First-principles data

Compound, System, Theory, Remark, Quadrupole coupling C_Q of ¹⁷O [MHz]
amorphous InGaZnO4 of low density (5.24 g/cm³), "O atom (bonded to 2 In and 1 Ga; 3.68 Å from the defect) at an O vacancy holding one H (charge -1; as H on metal; the missing O was bonded to 2 In and 2 Zn; nearest metals In at 1.5 Å, In at 2.1 Å, Zn at 2.5 Å, Zn at 2.6 Å and Ga at 3.9 Å)", HSE06 on r²SCAN geometries, "such values missed their lab check; a learned potential made the glass; metals trap two of the electrons, and in HSE06 such forms are almost never as stable as charge +1", 4.78